Task: estimate the MS-B86bl result for a Mn-on-Cr substitution in VCr2AlB4 (vanadium chromium aluminum boride) in Pmmm (1 out of 8).
Answer: density of states within about 0.4 eV of the Fermi energy 0.370 states/eV per atom

Task: estimate the HSE06 result for Ta substituting for Ti in TiCoSi in P-62m (1 in 9).
Answer: density of states within about 0.4 eV of the Fermi energy 0.323 states/eV per atom

Task: estimate the GAM result for ordered Sc3In0.25Al0.75 in P4/mmm.
Answer: density of states within about 0.4 eV of the Fermi energy 1.353 states/eV per atom

Q: What does LDA give for a Sb-on-Sn substitution (site 1 of 2) in Pd-Ag-Sn compound Pd12AgSn3 in P4/mmm (1 out of 6)?
A: The density of states within about 0.4 eV of the Fermi energy is 0.702 states/eV per atom.

Task: estimate the SG4 result for a vanadium-on-W substitution in ZnWN2 (zinc tungsten nitride) in P63mc (1 out of 8).
Answer: density of states within about 0.4 eV of the Fermi energy 0.091 states/eV per atom

Task: estimate the rVV10 result for W3SeS in Cmcm.
Answer: density of states within about 0.4 eV of the Fermi energy 0.781 states/eV per atom

Q: What does HSE06 give for a neutral Rh-on-Al antisite (site 1 of 3) in Rh6CuAl5 in C2/m (36-atom cell)?
A: The density of states within about 0.4 eV of the Fermi energy is 0.238 states/eV per atom.

Q: What does MS-PBEl give for the Mg-Pt-In compound MgPtIn in F-43m?
A: The density of states within about 0.4 eV of the Fermi energy is 0.427 states/eV per atom.

Q: What does PBEsol give for TiMoSn in I4/mmm?
A: The density of states within about 0.4 eV of the Fermi energy is 0.799 states/eV per atom.

Task: estimate the PBEsol result for an Au-on-Ag substitution (next to 6 Ag and 6 Co) in Co-Ag-Cu compound Co5Ag2Cu in P3m1 (doped with 12.5% gold).
Answer: density of states within about 0.4 eV of the Fermi energy 0.878 states/eV per atom, spin polarization near EF -60.54 %, total magnetization of the cell 32.85 Bohr magnetons and maximum site-projected spin moment 1.761 Bohr magnetons

Q: What does r2SCAN give for Y4BiAs2Se in P2/m?
A: The density of states within about 0.4 eV of the Fermi energy is 0.265 states/eV per atom.

Q: What does r2SCAN-L give for K4W2OCl10 in I4/mmm?
A: The density of states within about 0.4 eV of the Fermi energy is 0.625 states/eV per atom.

Task: estimate the HSE06 result for V substituting for Cu (site 1 of 3) in Cu2C3S3 in P-1 (1 in 8) (remark: doubtful: the cells may be in different spin or electronic states, so their differences needn't come from the stated change).
Answer: density of states within about 0.4 eV of the Fermi energy 0.070 states/eV per atom

Task: estimate the PBEsol result for the Ba-Ru-In compound BaRuIn3 in Pm-3m.
Answer: density of states within about 0.4 eV of the Fermi energy 0.517 states/eV per atom

Task: estimate the HISS result for a neutral vacant La site in MgLaCu2Si2 (magnesium lanthanum copper silicide) in C2/m (calculated in a cell of 24 atoms).
Answer: density of states within about 0.4 eV of the Fermi energy 0.286 states/eV per atom

Q: What does r2SCAN+SOC give for Rh2Te (rhodium telluride) in P31m?
A: The density of states within about 0.4 eV of the Fermi energy is 0.612 states/eV per atom.